ZrHfSi2O8 [Cm, monoclinic] was studied in r2SCAN meta-GGA, where its a-axis length equals 12.12 Å, its lattice constant b equals 3.738 Å, its cell length c equals 6.444 Å and its β angle of the conventional unit cell equals 107.2 °. Within DFT (PBEsol), HfTeF2 [P4/mmm, tetragonal] is found to have an a-axis length of 4.133 Å and a cell length c of 5.474 Å. Within DFT (PBE), W3GeSi5 [Fmm2] is found to have an a-axis length of 4.597 Å, a lattice constant b of 13.79 Å, a cell length c of 7.934 Å, a ρ of 10.10 g cm⁻³, a mean nearest-neighbour distance of 2.611 Å and a separation of the closest pair of atoms of 2.595 Å. A two-dimensional crystal of Pt3TeSe5 was studied in DFT (PBEsol), where its a-axis length equals 6.478 Å, its lattice constant b equals 11.23 Å, its mean nearest-neighbour distance equals 2.517 Å, its thickness between the outermost atoms equals 2.736 Å and its average distance from Te to its 3 nearest neighbors equals 2.623 Å. Within DFT (PBE), TaIrSi2 [Pmn21] is found to have an a-axis length of 4.126 Å, a lattice constant b of 5.602 Å, a cell length c of 5.029 Å, a ρ of 12.27 g cm⁻³, a mean nearest-neighbour distance of 2.543 Å and a separation of the closest pair of atoms of 2.520 Å. Within r2SCAN meta-GGA, Si incorporated on the Sb sublattice (SiSb) (site 2 of 2) in a sheet of BiSb3O4Br4 (1-in-6 replacement) is found to have an a-axis length of 5.447 Å, a thickness between the outermost atoms of 5.753 Å, a ⟨dNN⟩ (dopant site, 4-fold coordination) of 1.709 Å and a ΔA_atom/A_atom of 1.203 %. Within DFT (PBEsol), Al incorporated on the Ni sublattice (AlNi) (next to 8 Ni and 4 Si) in Ni6GeSi [P4/mmm, tetragonal] (16.7% Al-doped) is found to have an a-axis length of 3.657 Å, a cell length c of 6.661 Å, a ⟨dNN⟩ (dopant site, 12-fold coordination) of 2.477 Å and a relative change in volume per atom of 4.542 %. Within DFT (PBE), Al4As3Sb [Amm2, orthorhombic] is found to have an a-axis length of 4.144 Å, a lattice constant b of 8.290 Å, a cell length c of 11.71 Å, a ρ of 3.750 g cm⁻³, a mean nearest-neighbour distance of 2.510 Å and an average distance from As to its 4 nearest neighbors of 2.510 Å.